DFT results

Formula, Symmetry, System, Method, Result
Al6Cu3IrRu4, No. 38, +1.5% isotropic strain within the (001) plane, PET-MAD-S 1.6 (machine-learned potential), strain energy 6.319 meV per atom; direction-averaged in-plane stress σip (positive for tension) 5.016 GPa
ordered ZnSe0.8Te0.2, No. 119, +1% isotropic strain within the (100) plane, PBE+D3(BJ), strain energy 1.697 meV per atom; direction-averaged in-plane stress σip (positive for tension) 1.109 GPa
thiospinel Ti2CuS4, -, "+2% (001) biaxial strain, out-of-plane dimension fixed", PBE, strain energy 8.653 meV per atom; direction-averaged in-plane stress σip (positive for tension) 3.804 GPa
ordered SnS1.25Se0.75, No. 160, "ε_[1-100] = -0.75%, uniaxial", PET-OMAD-S (machine-learned potential), strain energy 0.261 meV per atom; uniaxial tensile stress (negative in compression) -0.495 GPa
Sn3Ge4Se4Te3, R3m, +2.4% biaxial strain in the (0001) plane, SevenNet-0 (machine-learned potential), strain energy 6.461 meV per atom; direction-averaged in-plane stress σip (positive for tension) 1.509 GPa
Cu2Au, No. 164, "ε_[0001] = -1%, uniaxial", EAM (force field), strain energy 0.915 meV per atom; uniaxial tensile stress (negative in compression) -2.226 GPa
SnTiS4, No. 164, +1.6% isotropic strain within the (0001) plane, PET-MAD-S 1.6+D3(BJ) (machine-learned potential), strain energy 5.665 meV per atom; direction-averaged in-plane stress σip (positive for tension) 2.598 GPa
cubic barium stannate, -, "ε_[110] = +0.75%, uniaxial", PBE+rVV10L, strain energy 0.510 meV per atom; uniaxial tensile stress (negative in compression) 1.706 GPa